Simulation summary

Ag3BiTe4 (C2/m), antimony substituting for tellurium (Sb_Te) (next to 4 Ag and 2 Bi), 1 in 12
functional: r²SCAN+SOC
average DOS within approximately ±0.4 eV of the Fermi level: 0.427 states/eV per atom

GaAlSb2 (C222), selenium substituting for antimony (Se_Sb), 1 in 16
functional: DFT-r2SCAN
remark: doubtful: the cells may differ in a second way, such as a distortion that only some of them made, so their differences needn't come from the stated change
average DOS within approximately ±0.4 eV of the Fermi level: 0.352 states/eV per atom

Pt4NiCu11 (Fmmm), neutral vacant copper site (Va_Cu) (site 4 of 5), 32-atom cell
functional: BEEF-vdW
average DOS within approximately ±0.4 eV of the Fermi level: 0.654 states/eV per atom

CaY2SnN (P4/mmm), neutral Y-on-Ca antisite, 30-atom cell
functional: DFT-PBEsol
average DOS within approximately ±0.4 eV of the Fermi level: 0.455 states/eV per atom

Mo3MnGa2C2 (P3m1)
functional: DFT-HSE06
average DOS within approximately ±0.4 eV of the Fermi level: 0.392 states/eV per atom
spin polarization P close to the Fermi level: 8.95 %
largest atomic spin magnetic moment: 3.241 Bohr magnetons

Ta3V8Au (P3m1)
functional: LAK
average DOS within approximately ±0.4 eV of the Fermi level: 0.906 states/eV per atom

CaYPt4Sn2 (P-6m2)
functional: DFT-HSE06
average DOS within approximately ±0.4 eV of the Fermi level: 0.418 states/eV per atom

LaRhPd2Al4 (R-3m), neutral La vacancy, 32-atom cell
functional: HSEsol
average DOS within approximately ±0.4 eV of the Fermi level: 0.361 states/eV per atom

ZrNbMn2 (Fm-3m)
functional: DFT-r2SCAN
average DOS within approximately ±0.4 eV of the Fermi level: 0.726 states/eV per atom
spin polarization P close to the Fermi level: -51.36 %
largest atomic spin magnetic moment: 0.659 Bohr magnetons

TaIr2Cu (I4/mmm)
functional: MGGAC
average DOS within approximately ±0.4 eV of the Fermi level: 0.488 states/eV per atom

Nb4Mo3WB4 (Cm)
functional: DFT-PBEsol
average DOS within approximately ±0.4 eV of the Fermi level: 0.367 states/eV per atom
energy relative to the composition-weighted average of NbMoB and NbWB in their Cmcm forms: -0.679 meV atom⁻¹

HfMn3Pt12 (P4/mmm), neutral Pt vacancy (site 2 of 5), 32-atom cell
functional: DFT-r2SCAN
average DOS within approximately ±0.4 eV of the Fermi level: 0.670 states/eV per atom
spin polarization P close to the Fermi level: 10.88 %
largest atomic spin magnetic moment: 4.211 Bohr magnetons

Hf3ZrMn2GaSb2 (Amm2)
functional: DFT-r2SCAN
remark: not the ground state
average DOS within approximately ±0.4 eV of the Fermi level: 0.516 states/eV per atom
spin polarization P close to the Fermi level: 6.73 %
polycrystalline shear modulus in the Voigt-Reuss-Hill approximation: 34.94 GPa
Hill Young's modulus EH: 93.10 GPa
ω_max(Γ) of the simulation cell: 279.3 cm⁻¹
largest atomic spin magnetic moment: 4.113 Bohr magnetons

Pd7Ni (Fm-3m), neutral hydrogen at an interstitial site (H_i), 32-atom cell
functional: r²SCAN+rVV10
average DOS within approximately ±0.4 eV of the Fermi level: 1.194 states/eV per atom
spin polarization P close to the Fermi level: -42.65 %
largest atomic spin magnetic moment: 1.150 Bohr magnetons

NbRhNi4 (F-43m)
functional: MS2
average DOS within approximately ±0.4 eV of the Fermi level: 0.979 states/eV per atom

Mg3IrZn8 (P3m1), silver substituting for magnesium (Ag_Mg) (next to 4 Mg and 12 Zn), 1 in 9
functional: MS-B86bl
average DOS within approximately ±0.4 eV of the Fermi level: 0.239 states/eV per atom

IrRuO4 (P2_1/c)
functional: DFT-PBEsol
average DOS within approximately ±0.4 eV of the Fermi level: 0.557 states/eV per atom
energy relative to the composition-weighted average of RuO2 and IrO2 in their Pa-3 forms: -10.95 meV atom⁻¹

Mg5Pt2 (C2/c)
functional: DFT-HSE06
average DOS within approximately ±0.4 eV of the Fermi level: 0.315 states/eV per atom

Au12Cu3Zn (P4/mmm)
functional: AM05
average DOS within approximately ±0.4 eV of the Fermi level: 0.286 states/eV per atom

Mn3FeNi12 (Cmmm), neutral iron on the manganese site (Fe_Mn) (site 2 of 2), 32-atom cell
functional: r²SCAN+rVV10
average DOS within approximately ±0.4 eV of the Fermi level: 0.504 states/eV per atom
spin polarization P close to the Fermi level: -36.81 %
total magnetization of the cell: 44.16 Bohr magnetons
largest atomic spin magnetic moment: 3.659 Bohr magnetons

In3N2P (P3m1)
functional: HSE12s
average DOS within approximately ±0.4 eV of the Fermi level: 0.052 states/eV per atom

La3Cu8Zn (P3m1), neutral vacant lanthanum site (Va_La) (next to 12 Cu and 4 La), 36-atom cell
functional: DFT-r2SCAN
average DOS within approximately ±0.4 eV of the Fermi level: 0.514 states/eV per atom

HfRhSn (P-62c), neutral O interstitial, 36-atom cell
functional: DFT-r2SCAN
average DOS within approximately ±0.4 eV of the Fermi level: 0.295 states/eV per atom

iridium monoboride (Cmcm), cobalt substituting for iridium (Co_Ir), 1 in 16
functional: DFT-r2SCAN
average DOS within approximately ±0.4 eV of the Fermi level: 0.139 states/eV per atom